Calculated properties

RPBE gives the •Si≡O3 defect near the SiO₂/Si(001) interface (3.1 Å into the amorphous SiO2 from interface 1, total charge 0, reaction: Si-H + H2O → Si-OH + H2) (remark: one path at one site in one model; not checked against measurements) an E(initial) w.r.t. isolated passivated site (q = 0) + gas-phase H₂O of -0.05 eV, an energy of the transition state with respect to a lone neutral passivated site and a free H₂O molecule of 1.74 eV and a relative energy of the final state (zero = neutral passivated site alone + H₂O gas) of -0.52 eV.